We ran an optimally tuned hybrid (PBE-based) on AlN (space group P6122) and found that its calculated Eg^dir − Eg (optimally tuned hybrid) is 0.00 eV, its optimally tuned short-range exact-exchange fraction is 27.4 % and its spread of the Wannier function used for tuning is 1.41 Å².
When Ga3W2Mo2Se11 (space group C2, monoclinic) is calculated with an optimally tuned hybrid (PBE-based, with a spin-orbit correction), the calculated Eg^dir − Eg (optimally tuned hybrid) is 0.08 eV.
When Zn4B6O13 (space group I-43m, cubic) is calculated with an optimally tuned hybrid (PBE-based, with a spin-orbit correction), the calculated Eg^dir − Eg (optimally tuned hybrid) is 0.18 eV.
When α-LiMgP is calculated with an optimally tuned hybrid (PBE-based), the calculated Eg^dir − Eg (optimally tuned hybrid) is 1.19 eV, the optimally tuned short-range exact-exchange fraction is 30.1 % and the spread of the Wannier function used for tuning is 2.78 Å².
When YLF (LiYF4) (space group P4/nbm, tetragonal) is calculated with an optimally tuned hybrid (PBE-based, with a spin-orbit correction), the calculated Eg^dir − Eg (optimally tuned hybrid) is 0.00 eV.
We ran an optimally tuned hybrid (PBE-based, with a spin-orbit correction) on aluminum arsenate (AlAsO4) (space group P3_221, trigonal) and found that its calculated Eg^dir − Eg (optimally tuned hybrid) is 0.07 eV.
When AlSi3C3N (space group R3m, rhombohedral) is calculated with an optimally tuned hybrid (PBE-based), the calculated Eg^dir − Eg (optimally tuned hybrid) is 1.12 eV, the optimally tuned short-range exact-exchange fraction is 25.2 % and the spread of the Wannier function used for tuning is 1.90 Å².
When In3AsSe3 (space group Cm) is calculated with an optimally tuned hybrid (PBE-based, with a spin-orbit correction), the calculated Eg^dir − Eg (optimally tuned hybrid) is 0.00 eV.
When CuBTe2 (space group I-42d, tetragonal) is calculated with an optimally tuned hybrid (PBE-based, with a spin-orbit correction), the calculated Eg^dir − Eg (optimally tuned hybrid) is 0.00 eV.
We ran an optimally tuned hybrid (PBE-based, with a spin-orbit correction) on AgCuSb2Se4 (space group P2_1/m, monoclinic) and found that its calculated Eg^dir − Eg (optimally tuned hybrid) is 0.04 eV.
When BiHfVO6 (space group P2_12_12, orthorhombic) is calculated with an optimally tuned hybrid (PBE-based, with a spin-orbit correction), the calculated Eg^dir − Eg (optimally tuned hybrid) is 0.00 eV.
When TlBaMg3V3O12 (space group C2/c, monoclinic) is calculated with an optimally tuned hybrid (PBE-based, with a spin-orbit correction), the calculated Eg^dir − Eg (optimally tuned hybrid) is 0.08 eV.
We ran an optimally tuned hybrid (PBE-based, with a spin-orbit correction) on C-type lanthanum oxide and found that its calculated Eg^dir − Eg (optimally tuned hybrid) is 0.12 eV.
We ran an optimally tuned hybrid (PBE-based, with a spin-orbit correction) on ScNb3O6 (space group P6322) and found that its calculated Eg^dir − Eg (optimally tuned hybrid) is 0.00 eV.
When AgScO2 (space group R-3m, rhombohedral) is calculated with an optimally tuned hybrid (PBE-based, with a spin-orbit correction), the calculated Eg^dir − Eg (optimally tuned hybrid) is 1.10 eV.
When PdIBr (space group I-4, tetragonal) is calculated with an optimally tuned hybrid (PBE-based, with a spin-orbit correction), the calculated Eg^dir − Eg (optimally tuned hybrid) is 0.27 eV.
When CaZr(AsO4)2 (space group I-4m2) is calculated with an optimally tuned hybrid (PBE-based, with a spin-orbit correction), the calculated Eg^dir − Eg (optimally tuned hybrid) is 0.00 eV.
When Nd2PdPtO5 (space group Pm) is calculated with an optimally tuned hybrid (PBE-based) (remark: 4f levels left out), the calculated Eg^dir − Eg (optimally tuned hybrid) is 0.17 eV, the optimally tuned short-range exact-exchange fraction is 18.6 % and the spread of the Wannier function used for tuning is 1.31 Å².
We ran an optimally tuned hybrid (PBE-based, with a spin-orbit correction) on copper aluminum disulfide (CuAlS2) (space group Pmc2_1, orthorhombic) and found that its calculated Eg^dir − Eg (optimally tuned hybrid) is 0.00 eV.
We ran an optimally tuned hybrid (PBE-based, with a spin-orbit correction) on InAlSe3 (space group Cmc21) and found that its calculated Eg^dir − Eg (optimally tuned hybrid) is 0.12 eV.
We ran an optimally tuned hybrid (PBE-based) on B2O3NH3 (space group R3, rhombohedral) and found that its calculated Eg^dir − Eg (optimally tuned hybrid) is 0.38 eV, its optimally tuned short-range exact-exchange fraction is 35.7 % and its spread of the Wannier function used for tuning is 1.50 Å².
We ran an optimally tuned hybrid (PBE-based) on SmNbO4 (space group C2/c) (remark: 4f levels left out) and found that its calculated Eg^dir − Eg (optimally tuned hybrid) is 0.10 eV, its optimally tuned short-range exact-exchange fraction is 23.6 % and its spread of the Wannier function used for tuning is 1.11 Å².
We ran an optimally tuned hybrid (PBE-based, with a spin-orbit correction) on Cd4SeS3 (space group I-42m) and found that its calculated Eg^dir − Eg (optimally tuned hybrid) is 0.00 eV.
We ran an optimally tuned hybrid (PBE-based, with a spin-orbit correction) on Tl2HgS4 (space group I-4, tetragonal) and found that its calculated Eg^dir − Eg (optimally tuned hybrid) is 0.00 eV.